DFT results

compound; space group; system; method; result
Ge2TcO6; P-31m; (21-30) surface; r2SCAN meta-GGA; E_surf 1.60 J/m2
MgPo (magnesium polonide); Fm-3m; -; r²SCAN+rVV10; bulk modulus K 45 GPa
ordered In0.5Ga0.5N; Pna21; -; r2SCAN meta-GGA; E_f -0.36 eV atom⁻¹
MgZn4Fe2O8; R3m; -; r²SCAN+U; "shear modulus 42 GPa; modulus of elasticity 114 GPa"
CdSn8S21; Cm; -; a learned potential, on a structure that the potential relaxed and DFT didn't; "mean atomic volume of the structure optimised with a machine-learned potential and not with DFT 27.15 Å3/atom; MLIP formation energy (MLIP-relaxed structure, no DFT relaxation) -0.385 eV atom⁻¹; ΔE_MLIP vs. competing phases (MLIP-relaxed, not DFT-relaxed) 84 meV per atom"
Li3AlF6 (lithium hexafluoroaluminate); C2/m; -; r²SCAN0; theoretical electronic band gap 12.14 eV
Bi2Ge2Se5; P-3m1; -; r²SCAN+D4; E_f -0.28 eV atom⁻¹
MgHfPt2Sb2; I-42d; start: HSE06; G0W0 from HSE06 with spin-orbit coupling; "G0W0 class margin 0.12 eV; E_inv (G0W0, negative for inverted bands) 0.12 eV"
Ni2Al2O5; Pmma; -; r²SCAN+U; "density 5.00 g/cm3; energy relative to competing phases 36 meV per atom"
CoZrRuO6; P-31c; -; r²SCAN+U; E_f -1.90 eV atom⁻¹
PbHg2F6; Cmce; -; r2SCAN meta-GGA; E_f -1.90 eV atom⁻¹
AuTaSbS5; C2/m; -; r²SCAN+rVV10; average volume per atom 23.3 Å3/atom